Q: What does HSE06 give for FrRbK₂Br₄ in P2/m?
A: The E_form is -1.90 eV atom⁻¹.

Q: What does r2SCAN give for Ba₄Se₃Te in I4/mmm?
A: The E_form is -2.30 eV atom⁻¹.

Q: What does r2SCAN give for BaAuBiSe₃ in P2₁/m (remark: doubtful: it includes the strain energy of another functional's geometry)?
A: The E_form is -0.93 eV atom⁻¹.

Task: estimate the PET-OMat-S (machine-learned potential) result for Sc3NiPtCu3 in P-62c.
Answer: E_form -0.48 eV atom⁻¹

Task: estimate the PBEsol result for Ta4NbC4 in I4/m.
Answer: E_form -0.70 eV atom⁻¹

Q: What does r2SCAN give for LaPt₂ZnSi in P4/nmm?
A: The E_form is -1.05 eV atom⁻¹.

Q: What does optPBE-vdW give for BaPdAg2In4 in R-3m (remark: doubtful: it includes the strain energy of another functional's geometry)?
A: The E_form is -0.27 eV atom⁻¹.

Task: estimate the vdW-DF result for a sheet of In2Ga2Se3Te in Pm (1 layer).
Answer: E_form -0.50 eV atom⁻¹

Task: estimate the PBEsol result for Fe3CoPd4Mn4Ni4 in P2/m (remark: doubtful).
Answer: E_form 0.05 eV atom⁻¹

Q: What does r²SCAN+SOC give for AuAg₄ in I4/mmm (remark: doubtful: it includes the strain energy of another functional's geometry)?
A: The E_form is -0.03 eV atom⁻¹.

Q: What does HSE06 give for MnFe₂Co₃ in Cmmm (remark: doubtful: it includes the strain energy of another functional's geometry)?
A: The E_form is -0.16 eV atom⁻¹.

Task: estimate the rVV10 result for a sheet of Nb2W2O11 in R-3m (1 layer).
Answer: E_form -2.46 eV atom⁻¹

Q: What does r²SCAN+SOC give for MgHgS₂ in Pna2₁ (remark: doubtful: it includes the strain energy of another functional's geometry)?
A: The E_form is -0.96 eV atom⁻¹.

Task: estimate the HSE06 result for SnPbSi₄CGe₅ in R3 (remark: doubtful: it includes the strain energy of another functional's geometry).
Answer: E_form 0.32 eV atom⁻¹

Q: What does rev-vdW-DF2 give for Na2PtS2 in Immm (remark: doubtful: it includes the strain energy of another functional's geometry)?
A: The E_form is -0.92 eV atom⁻¹.

Task: estimate the HSE06 result for Sc4InAl2N7 in R-3m.
Answer: E_form -1.45 eV atom⁻¹

Q: What does r2SCAN give for In₅AlAsP₃Sb₂ in Pm?
A: The E_form is -0.32 eV atom⁻¹.

Task: estimate the r²SCAN+rVV10 result for CaMgLa₄Se₃S₃ in P2/m (remark: doubtful: it includes the strain energy of another functional's geometry).
Answer: E_form -2.19 eV atom⁻¹

Task: estimate the PBEsol result for MgBiS₂Br in C2/m.
Answer: E_form -1.01 eV atom⁻¹

Task: estimate the LDA result for Sn6B3O9Br2Cl in R3 (remark: doubtful: it includes the strain energy of another functional's geometry).
Answer: E_form -1.84 eV atom⁻¹

Task: estimate the PBEsol result for Ta₃NbC₅ in Cm.
Answer: E_form -0.13 eV atom⁻¹

Q: What does PET-OMat-S (machine-learned potential) give for Eu2Se3S in Imm2?
A: The E_form is -1.31 eV atom⁻¹.

Q: What does PBEsol give for BaIrAl4 in Pmma?
A: The E_form is -0.54 eV atom⁻¹.

Q: What does PBEsol give for BaPdGe₂ in R-3m?
A: The E_form is -0.68 eV atom⁻¹.